Computed values

## ruthenium (P6₃/mmc, No. 194), interstitial O (Oᵢ) diffusion
RPBE on rescaled r2SCAN geometries results
remark: the same calculation in r2SCAN missed its lab check on diffusivities; reaching this path from the most stable site may cost more
migration barrier for diffusion along [001] (without zero-point energy): 0.99 eV
migration barrier for diffusion along [001] (with zero-point energy from r2SCAN): 0.96 eV

## interstitial H near the a-Al₂O₃/a-InGaZn₄O₇ interface, distance to interface 2 = 6.9 Å, in a-InGaZn₄O₇, CN(O) = 1 at q = +1, CN(In) = 1 and CN(Zn) = 1 at q = -1, E_F - E_VBM(a-InGaZn₄O₇) = 0, μ referenced to H₂ molecules
r2SCAN meta-GGA results
remark: one site in one model; includes a wider rearrangement of the stack; not checked against measurements
formation energy (charge +1): -2.17 eV

## monoclinic (P21/c) ZrO2 with Al on 6.25% of the cation sites and compensating vacancies on 1.56% of the O sites, with the dopants filling adjacent cation planes in turn, normal to the polar phase's b axis, stress-free, Zr30Al2O63 cell
r2SCAN+rVV10 results
monoclinic angle: 99.2 degrees
volume per cation site: 34.86 Å³

## elementary step AlCl₃* + * → AlCl₂* + Cl* on Al₃Ti(110) with Al termination
optB88-vdW//rev-vdW-DF2 results
remark: this method puts whole depositions too far uphill
reaction energy (each species adsorbed separately): 0.22 eV

## second transition state in the aqueous cleavage of the Si-O bond of SiF3-OB(OH)2 (a cluster model of borosilicate glass) by F⁻, 3 further explicit waters, etchant at 1 mol/L, associative path; at this point: Si-O forms
B3LYP-D4/C-PCM results
Si-O distance (bond to the leaving group): 1.673 Å
magnitude of the imaginary frequency: 88 cm-1
Si-O distance (forming bond): 2.938 Å
angle between the forming bond and the bond to the leaving group: 74 degrees

## hafnium disilicide (Cmcm, No. 63), C_Si, Si site, Wyckoff 4c, nearest neighbor Si, d_NN = 2.58 Å
RPBE + defect scattering theory results
remark: not checked against measurements
residual resistivity in the dilute limit (averaged over directions): 32.2 μΩ cm per at.%

## Cs7O (P-6m2), r2SCAN structure
r2SCAN+SOC + Boltzmann transport with a constant mean free path results
remark: the same calculation in r2SCAN missed its lab check
ordinary weak-field Hall coefficient at 295 K (negative if electron-like) (field along a): -16.6 ×10⁻¹⁰ m³/C
ordinary weak-field Hall coefficient at 295 K (negative if electron-like) (field along c): -2.06 ×10⁻¹⁰ m³/C
ordinary weak-field Hall coefficient at 295 K (negative if electron-like) (averaged over directions): -11.8 ×10⁻¹⁰ m³/C

## nickel monosilicide (Pnma, No. 62), Si diffusion via vacancies, host-atom diffusion, axes with c > a > b, element-rich limits at μ_i = μ_i(pure element) or where a vacancy formation energy reaches zero, other compounds neglected
optB86b-vdW on r2SCAN geometries results
remark: the same calculation in r2SCAN missed its lab check; diffusion in real samples may be far faster
activation energy of diffusion with equilibrium vacancies (Ni-rich): 2.15 eV
activation energy of diffusion with equilibrium vacancies (Si-rich): 3.13 eV

## free-standing GeO₂(101) thin film (rutile, P42/mnm, 6 cation layers), 2×1 slab, coverage of 2 H₂O per 46 Å² on each face
LDA on r2SCAN+rVV10 geometries results
remark: the same calculation in r2SCAN+rVV10 missed its lab check
surface energy (mean of both faces, relative to the crystal and free H2O at 0 K): 0.4 J/m2
energy change from the bare film (per H2O taken up, negative if favorable): -2.277 eV

## the gas-phase reaction Te(SMe)2 → Te(SMe) + SMe
PBE0-D3(BJ) results
remark: not checked against measurements
bond dissociation enthalpy at 298 K: 207.8 kJ/mol
reaction entropy at 298 K and 1 bar: 167 J/(mol K)

## gas-phase dissociative ionization e⁻ + AlH2(NHtBu) → AlH(NHtBu)⁺ + H + 2 e⁻
B2GP-PLYP-D3(BJ)//ωB97X-D3(BJ) results
remark: not checked against measurements
thermochemical threshold energy at 0 K: 9.74 eV

## HfO₂:Sr (Pca2₁, 3.12% cation-site substitution, 1.56% of O sites vacant for charge balance), ε = 0% (biaxial), (111) film, Hf₃₁SrO₆₃ SQS supercell, uniform P reversal, oxygen moving across the cation planes via a Pbcm structure
r2SCAN+rVV10 results
remark: this method missed its lab check; real films switch at far lower fields
intrinsic coercive field from the path's steepest slope (forward): 19.6 MV/cm
intrinsic coercive field from the path's steepest slope (backward): 18.1 MV/cm

## hafnium triiodide (P6₃/mcm, No. 193), crystal structure from r2SCAN
DFT (PBEsol) results
remark: without dispersion, so weakly bound layers or chains may lie too far apart
mean Fermi velocity: 5.18 ×10⁵ m/s

## β-Si3N4 (P63/m), Zn on Si's site, net spin 1 μB at charge -1 and 0 μB at charge -2
HSE06 hybrid DFT results
remark: from an extrapolated curve; such barriers missed their lab check, and real ones can be far lower
classical capture barrier from the configuration-coordinate curves (hole capture at charge -2): 0.26 eV

## ferroelectric orthorhombic zirconium dioxide, Ru_Zr
DD-RSH-CAM results
distance from the Ru atom to its nearest neighbour, O (charge -2): 2.07 Å
displacement of the Ru atom from the lattice site (charge -2): 0.43 Å
distance from the Ru atom to its nearest neighbour, O (charge -4): 2.01 Å
displacement of the Ru atom from the lattice site (charge -4): 1.04 Å

## gaseous ReO3H, name: hydridotrioxorhenium
ωB97M-V//ωB97X-D3(BJ) results
O 2p share of the orbital emptied by vertical ionization: 98 %
root-mean-square radius of the orbital emptied by vertical ionization: 1.6 Å

## diamond cubic Si (Fd-3m), C on Si's site next to Zn on Si's site, net spin 1 μB at charge -1 and 0 μB at charge -2
HSE06 + one-dimensional multiphonon theory results
remark: the carrier changes its orbital on the way; such values missed their lab check badly, and real capture can be far faster
direct multiphonon capture cross-section at 300 K (electron capture at charge -1): 7e-19 cm²
direct multiphonon capture cross-section at 150 K (electron capture at charge -1): 4.8e-20 cm²
direct multiphonon capture cross-section at 450 K (electron capture at charge -1): 2.6e-18 cm²
direct multiphonon capture coefficient at 300 K (electron capture at charge -1): 1.5e-11 cm³/s
activation energy of the capture cross-section near 300 K (electron capture at charge -1): 0.09 eV

## epitaxial Re film lattice-matched in plane to single-layer WSe₂, 2 ML film
r2SCAN+rVV10 results
work function: 4.59 eV
shortest distance from the first layer to substrate Se: 2.60 Å
Bader charge per atom of the first layer: 0.15 e
magnitude of the top layer's Hirshfeld spin moment per atom: 0.00 μB
top layer's d-band centre relative to the Fermi level: -1.33 eV

## TiN(111), with a full layer of NH in the places of the next N, reaction N-H* + MoCl5 → N-MoCl4* + HCl, 0.93 nm² cell, gas at 10 Pa
transition-state theory on optB88-vdW//r2SCAN+rVV10 results
remark: r2SCAN+rVV10 missed its lab check on sticking probabilities; a lower path may exist; crowded by its periodic images; the adsorbed molecule is an ion
log10 of the net rate per site in s⁻¹, ignoring competing reactions (150 °C): -5.5
log10 of the net rate per site in s⁻¹, ignoring competing reactions (250 °C): -2.2
log10 of the net rate per site in s⁻¹, ignoring competing reactions (350 °C): 0.1
log10 of the net rate per site in s⁻¹, ignoring competing reactions (450 °C): 1.7

## amorphous InGaZnO₄ quenched at 270 K/ps, O atom (bonded to 2 In and 1 Zn; to 3 In and 1 Zn without the defect; 2.72 Å from the defect) at interstitial H (charge -1; as a hydroxyl; nearest metals Zn at 2.5 Å, In at 2.5 Å, In at 2.7 Å, Zn at 2.7 Å and Zn at 2.8 Å)
HSE06 on r2SCAN geometries results
remark: such values missed their lab check; a learned potential made the glass; the structure isn't a minimum in HSE06; it may ionize in a larger cell; metals trap two of the electrons, and in HSE06 such forms are almost never as stable as charge +1; includes a lasting rearrangement of the glass; the sign means little, as η is near 1
quadrupole coupling C_Q of ¹⁷O: -3.13 MHz

## gaseous Co(MeCp)(CO)2
ωB97M-V//PBE0-D3(BJ) results
ground-state spin multiplicity: 1

## the reaction CHCHCHCCH* → CHCCH* + C2H2* on Si-terminated TaSi2(10-12)
harmonic transition-state theory on optB88-vdW//rev-vdW-DF2 results
remark: the same calculation in rev-vdW-DF2 missed its lab check on barriers; the surface itself rearranges
log10 of the backward rate constant in s⁻¹ (300 °C, per site at unit coverages): 0.9

## Ia-3 phase of In₂O₃ with aluminum incorporated at 3.12% of its indium sites (9.5×10²⁰ dopants per cm³), neutral dopant in a periodic supercell, site coordinated by 6 O, undoped r2SCAN lattice parameters, site symmetry -3, without SOC
LAK on r2SCAN geometries results
remark: not checked against measurements; another form is close in energy, and other methods may prefer it
shift on doping of the lowest level into which the valence band edge splits: -0.213 eV
spectral weight of the lowest level into which the valence band edge splits: 8 %
shift on doping of the second-lowest level into which the valence band edge splits: 0.037 eV
spectral weight of the second-lowest level into which the valence band edge splits: 87 %

## monoclinic β-Ga₂O₃ (C2/m) with 1.67% of the Ga atoms replaced by Sc (6.3×10²⁰ cm⁻³), neutral impurity under periodic boundary conditions, site surrounded by 6 O, cell held at the undoped r2SCAN lattice, without spin-orbit coupling
LAK on r2SCAN geometries results
remark: not checked against measurements
shift of the valence band edge on doping (aligned at the host's cores): -0.007 eV
spectral weight kept by the valence band edge: 99 %
share of the valence band edge on Sc: 0.1 %
shift of the conduction band edge on doping (aligned at the host's cores): 0.057 eV
spectral weight kept by the conduction band edge: 98 %
share of the conduction band edge on Sc: 0.3 %